Calculations on the recoil ejection of GeH2 from the surface of (2×1)-reconstructed Si$_{0.5}$Ge$_{0.5}$(100) surface with one H bonded to each dimer atom and 4.9 HCl per nm² added afterward (kick along the outward normal to the group GeH2 as a whole, which has 1 Ge-Si and 1 Ge-Ge bonds to the surface and whose Ge lies 3.36 Å below the highest atom, 1.22 nm² cell at 0 K, one trajectory after a recoil of 5.831 eV) with r²SCAN molecular dynamics yield a force pulling the GeH2 back (at 13.99 fs) of 2.82 eV/Å, a force pulling the GeH2 back (at 29.39 fs) of 3.39 eV/Å, a force pulling the GeH2 back (at 49.19 fs) of 2.96 eV/Å, a force pulling the GeH2 back (at 77.79 fs) of 1.22 eV/Å, a force pulling the GeH2 back (at 123.2 fs) of 0.26 eV/Å and a force pulling the GeH2 back (at 180.55 fs) of 0.05 eV/Å.